According to PBEsol with a finer k-mesh on r²SCAN+rVV10 geometries, a shorted capacitor of polar (Pca21) HfO2 (001) between Mo(110) electrodes (8 cation planes thick, bcc Mo strained to fit the film, abrupt single-domain model, polarization counted from cubic fluorite, with 1/2 O removed and 1/2 N added for each outermost cation at its top interface, polarized toward the top interface) (remark: the same calculation in HSE06 missed its lab check) has an electron barrier Φ_e at the interface with negative bound polarization charge of 1.58 eV, an electron Schottky barrier height with polarization pointing toward the interface of 1.31 eV, an E_F − E_V at the interface that the polarisation points away from of 2.80 eV and a hole SBH at the interface on the head side of the polarization vector of 3.06 eV.
According to PBEsol ΔSCF on r²SCAN+rVV10 geometries, an N atom (in a molecule with no bond to the surface; bonded to 3 C; one of 2 alike) of intact adsorbed 1,3-dimethylimidazol-2-ylidene on α-cristobalite SiO2(101) with 2.4 OSiMe3 and 2.4 OH per nm² (coverage 0.61 per nm²) (remark: not checked against measurements; one of several forms of this termination) has a ΔE_B(N 1s) relative to N bonded to 3 C in gas-phase IMe of 0.04 eV.
At the r²SCAN+rVV10//rev-vdW-DF2 level, COOH(ads) on Ir(111) precovered with cyclopentadienyl (Cp) groups at 1.9 per nm² (1.61 nm² surface supercell) (remark: the same calculation in rev-vdW-DF2 missed its lab check on clean surfaces; the layer has a lower arrangement that the search missed; the clean surface's cell may differ in width) shows a shift in adsorption energy vs. the clean surface (positive if weaker) of 0.01 eV.
According to r²SCAN ΔSCF, the O atom (of those within 4 Å) whose 1s level changes most at an O vacancy holding two H (charge 0) in Ga-Zn-O in the amorphous phase (Ga:Zn at. ratio 1:2) (remark: not checked against measurements; a learned potential made the glass; some sites include a lasting rearrangement of the glass) has an average O 1s binding energy shift of 7 sites with respect to the O average in the defect-free film of -0.20 eV, a XPS binding-energy shift of O 1s from the oxygen average in the defect-free film (lowest value among 7 sites) of -1.16 eV, a maximum ΔE_B(O 1s) over 7 sites, referenced to the mean for O in the defect-free film of 0.25 eV and an O 1s binding energy shift scatter (1σ, 7 sites) of 0.49 eV.
According to PBE0-D3(BJ)//ωB97X-D3(BJ), the gas-phase dissociative electron attachment e⁻ + ScCl3(NMe3) → ScCl2(NMe3)⁻ + Cl (remark: not checked against measurements; a ground state's spin is unsure) has a 0 K thermochemical threshold energy of 5.10 eV.
At the r²SCAN+rVV10 level, methanol adsorbed on clean Re(0001) (molecular adsorbate, areal density 0.95 nm⁻²) shows a Q_Bader(adsorbate), net of 0.01 e and an adsorption-induced work function change of -0.78 eV.
According to HSE06, N on O's site next to interstitial H in HfO2 (Pca21) (charge +1, spin 1/2, on the O site with 3 Hf at a mean 2.10 Å, about C1 symmetry, nucleus: Hf with 6 O at 2.02 to 2.21 Å and 1 N at 2.49 Å, 2.49 Å from the atom with the most spin) (remark: this charge is never the stable one; the electron may be partly the host's own; the isotropic part lacks core polarization) has a smallest-magnitude principal value of the ¹⁷⁷Hf hyperfine tensor of 2.86 MHz, a ¹⁷⁷Hf principal hyperfine coupling constant (middle by magnitude) of 2.99 MHz and a ¹⁷⁷Hf principal hyperfine coupling constant (largest in magnitude) of 25.4 MHz.
According to PBEsol ΔSCF on r²SCAN geometries, a Ta atom (bonded to 5 N at 2.06 to 2.32 Å and 1 F at 2.21 Å; bonded to the added F; in the electrode's outer plane) at F on O's site (2.1 Å into the amorphous Al2O3 from the electrode's outer plane) in a stack of TaN(001)–amorphous Al2O3–TaN(001) junction with O added at an areal density of 4.8 nm⁻² (remark: atoms' shifts narrowly missed their lab check; one small model of the interface; the stack has a lower, rebuilt form) has a Ta 4f binding-energy shift from gaseous TaF5 (Fermi-level reference for the solid, vacuum-level reference for the gas) of -10.95 eV, a ΔE_B(Ta 4f) relative to the electrode-interior average without the defect of 0.33 eV, an initial-state component of the Ta 4f binding-energy shift, referenced to the average peak position inside the electrode in the defect-free structure of 0.30 eV and a final-state contribution to the Ta 4f core-level shift relative to the mean line inside the electrode without the defect of 0.03 eV.
According to PBEsol, polar orthorhombic (Pca21) ZrO2 with Sr on 6.25% of the cation sites and W on 6.25% of the cation sites (stress-free, one quasi-random Zr28Sr2W2O64 cell, uniform polarization reversal with oxygen crossing the cation planes, through Pbcm) (remark: not checked against measurements) has an activation barrier for ferroelectric switching of 116.1 meV per formula unit, a reaction energy of polarization switching, E_final − E_initial, without dopant rearrangement of 0.1 meV per formula unit and a ½ΔP on switching, c-axis component of 67.8 μC/cm².
According to PBE0-D3(BJ)/SMD//B3LYP-D4, Ti–O bond cleavage in TiF3-OTi(OH)3 (a cluster model of TiO2) by HF2⁻ in aqueous solution (with 3 extra explicit water molecules and 1 M etchant, route where the new group first attaches to the metal) (remark: this method missed its lab check; the metal has fewer neighbors than in many solids, so may react far more easily than its film; the metal may hold too few waters; ωB97M-V's barriers on metals are below measured ones; forms with a further bridge, which can be much lower, were left out) has a Gibbs free energy barrier at 25 °C (largest rise from the reactants or any preceding minimum) of 47.1 kJ mol⁻¹ and a log10(k_Eyring/s⁻¹) per bond at 25 °C with 1 mol/L etchant of 4.5.
According to r²SCAN+rVV10, non-polar orthorhombic (Pbcn) HfO2 with La on 3.12% of the cation sites and H on 1.56% of the anion sites (stress-free, one quasi-random Hf31LaO63H cell) (remark: not checked against measurements) has a ΔE vs. Pca2_1 of 67.1 meV per formula unit.
According to harmonic transition-state theory on rev-vdW-DF2, the reaction Ru(Cp)* → Ru* + (Cp)* on Ru(10-15) (remark: this method missed its lab check on barriers; an adsorbate's ring lies on the surface, and has nearly left its metal) has a log10 of the forward rate coefficient in s⁻¹ at 200 °C of 2.7, a log10 of the forward rate coefficient in s⁻¹ at 300 °C of 4.6 and a log10 of the forward rate coefficient in s⁻¹ at 400 °C of 5.9.
According to PBEsol ΔSCF on r²SCAN+rVV10 geometries, an N atom (bonded to 2 C and Zr; one of 2 alike) of intact adsorbed Zr(NMe2)4 on bare GaAs(110) surface (adsorption density 0.74 nm⁻²) (remark: its lab check passed, but had no case like this) has a binding energy E_b of the nitrogen 1s level with respect to the vacuum level of the surface without adsorbates (calibrated to one measured line) of 403.33 eV.
At the ωB97X-D3(BJ) level, gaseous InH3(AsH3)⁻ (doublet, rearranged, anion of: (arsine)trihydridoindium) shows a shortest In–H distance of 1.771 angstrom and an In–As distance of 3.916 angstrom.
According to harmonic transition-state theory on rev-vdW-DF2, the dissociation of Ta(CH3O)5(NH2)* into Ta(CH3O)5(NH)* and H* on N-terminated ε-TaN(10-11) (remark: this method missed its lab check on barriers) has a log10 of the forward rate coefficient in s⁻¹ at 200 °C of 1.6, a log10 of the forward rate coefficient in s⁻¹ at 300 °C of 3.6, a log10 of the forward rate coefficient in s⁻¹ at 400 °C of 5.0 and a log₁₀(k_−1/s⁻¹), reverse step, per site with θ = 1 for each reacting adsorbate, T = 300 °C of -13.9.
At the r²SCAN molecular dynamics level, the recoil ejection of Ge from the surface of Si0.5Ge0.5(100) (2×1), H-capped on every dimer atom, with 4.9 nm⁻² of the H exchanged for F (kick along the outward normal to the Ge atom, which has 2 Ge-Si and 1 Ge-Ge bonds to the surface and lies 2.62 Å below the highest atom, 1.22 nm² cell at 0 K) (remark: not checked against measurements; a weaker kick sends it skimming sideways, and might free it in the end; from the kinematics of one elastic head-on hit from behind, so not a sputtering threshold) shows a kinematic minimum of the He ion energy for producing the threshold recoil of 37.2 eV, a kinematic minimum of the Ne ion energy for producing the threshold recoil of 10.8 eV, a kinematic minimum of the Ar ion energy for producing the threshold recoil of 8.04 eV, a kinematic minimum of the Kr ion energy for producing the threshold recoil of 7.40 eV, a kinematic minimum of the Xe ion energy for producing the threshold recoil of 8.03 eV and a threshold electron energy for knock-on ejection of 203 keV.
At the optB88-vdW//rev-vdW-DF2 level, the reaction Cu(P(CH3)3)Cp(g) + 25/2 O3(g) → Cu(s) + P(CH3)3(g) + 5 CO2(g) + 25/2 O2(g) + 5/2 H2O(g) (remark: this method missed its lab check, putting depositions too far uphill) shows a reaction energy without zero-point or thermal corrections of -43.86 eV, a reaction free energy ΔG(T = 200 °C, p_i = 1 bar for each gas) of -48.69 eV, a reaction free energy ΔG(T = 300 °C, p_i = 1 bar for each gas) of -49.75 eV and a reaction free energy ΔG(T = 400 °C, p_i = 1 bar for each gas) of -50.77 eV.
At the r²SCAN+rVV10 level, one triplet O2 molecule in amorphous Hf2Si2O5N2 (at one cell's lowest site, centred 2.42 Å from the nearest atom of the undisturbed glass, closest contact O to Hf 2.28 Å, at rest) (remark: a learned potential made the glass; the search can miss sites where the gas takes an electron or reacts; the gas is partly an ion, which semilocal DFT favours; some of the gas's spin passes to the glass) shows a harmonic vibrational frequency of the guest's highest mode with the glass atoms frozen of 1200 cm-1, a guest harm. vib. freq. (2nd highest, glass fixed) of 410 cm-1, a 3rd highest harmonic frequency of the guest (host atoms fixed) of 300 cm-1, a 4th highest harmonic frequency of the guest (host atoms fixed) of 230 cm-1, a 5th highest harmonic frequency of the guest (host atoms fixed) of 210 cm-1 and a 6th highest harmonic frequency of the guest (host atoms fixed) of 170 cm-1.
According to PBEsol at r²SCAN's lattice, substitutional Si on the Zr site paired with substitutional Ge on the Zr site in monoclinic ZrO2 (charge +1, C1 symmetry, local vibrational mode: the 2nd highest of 3, mainly a stretch of O-Si) (remark: its lab check passed, but had no case like this) has a wave number within the harmonic approximation of 851 cm-1.
According to ωB97M-V/SMD//B3LYP-D4, the first transition state in the aqueous oxidation of the Si-Si bond of SiH2(SiH3)-SiH3 (a cluster model of silicon) by HO2⁻ (6 further explicit waters, etchant at 1 mol/L, multistep oxidation; at this point: Si-O forms) has a Wiberg bond index (WBI) for the Si-Si bond to the departing group of 0.98, an IAO atomic charge at the Si centre of 0.18 e and a leaving-silicon IAO charge of 0.45 e.
According to rev-vdW-DF2, Rh(100) with adsorbed Rh(PF3)2 (remark: a ligand is bound by another atom than usual) has an adsorbate net charge from Bader charge analysis of -0.01 e, a change in work function due to adsorption of one adsorbate per 1.16 nm² of 0.32 eV and an upper end of the adsorbate's harmonic vibrational spectrum of 795 cm-1.
According to transition-state theory with Eckart tunneling on ωB97M-V//ωB97X-D3(BJ), V(N(CH3)2)4(g) + HCOOH(g) → V(N(CH3)2)3(HCOO)(g) + HN(CH3)2(g) (remark: this method missed its lab check on rates; overstated, as the saddle lies below the reactants) has a log₁₀ of the rate coefficient in cm³ molecule⁻¹ s⁻¹ at 100 °C in the high-pressure limit of -11.7, a log₁₀ of the rate coefficient in cm³ molecule⁻¹ s⁻¹ at 200 °C in the high-pressure limit of -12.4, a log₁₀ of the rate coefficient in cm³ molecule⁻¹ s⁻¹ at 300 °C in the high-pressure limit of -12.9 and a log₁₀ of the rate coefficient in cm³ molecule⁻¹ s⁻¹ at 400 °C in the high-pressure limit of -13.2.
At the LAK on r²SCAN geometries level, a Zn atom (bonded to 5 O; 3.94 Å from the defect) at an O vacancy holding one H (charge -1; as H on metal; the missing O was bonded to 2 Ga and 1 Zn; nearest metals Ga at 1.6 Å, Zn at 1.7 Å, Ga at 1.9 Å, Ga at 2.9 Å and Zn at 3.4 Å) in amorphous mixed oxide of indium, gallium and zinc in the atomic proportions 1:3:2 (remark: such values missed their lab check; a learned potential made the glass; it may ionize in a larger cell; metals trap two of the electrons, and in HSE06 such forms are almost never as stable as charge +1) shows a ⁶⁷Zn quadrupolar coupling constant C_Q of -13.8 MHz.
At the transition-state theory on ωB97M-V//r²SCAN+rVV10 level, the ligand transfer F* + AlCl(CH3)2 → Cl* + AlF(CH3)2, which hands Cl to the added Al atom (originally bonded to 5 F) on α-AlF3(01-12) with a single AlF3 ad-unit (surface unit cell of 1.92 nm²) (remark: r2SCAN+rVV10 missed its lab check on barriers; a higher saddle may lie on the way; a more strongly bound state lies off this path; the barrier may be largely the molecule's release from another site; the products lie above the transition state) shows a base-10 logarithm of the forward rate constant in s⁻¹ at 150 °C, with the adsorbed state as the initial state of -7.5, a base-10 logarithm of the forward rate constant in s⁻¹ at 250 °C, with the adsorbed state as the initial state of -3.4 and a base-10 logarithm of the forward rate constant in s⁻¹ at 350 °C, with the adsorbed state as the initial state of -0.5.